Simulation summary

HSE06 at r2SCAN's lattice gives Sn on Si's site next to interstitial C in diamond cubic Si [Fd-3m] (charge +1, Cs symmetry, local vibrational mode: the 2nd highest of 2) a harmonic vibrational frequency (64-site supercell, single k-point) of 818 cm^-1.
r2SCAN+rVV10 gives a gain peak (mostly the O-H stretch of weakly hydrogen-bonded OH bonded to two Al; the higher in wavenumber of 2 such) in the infrared difference spectrum (after less before, reacting groups only, field normal to the surface, 20 cm-1 line width) of the step O-H* + SiMe2(NMe2)2 → O-SiMe2(NMe2)* + HNMe2 on hydroxylated α-Al2O3(0001), with 15.3 bridging OH per nm² (1.4 nm² cell) (remark: such values missed their lab check in r2SCAN+rVV10; the product may have lower forms) a band position (harmonic approximation) of 3893 cm^-1.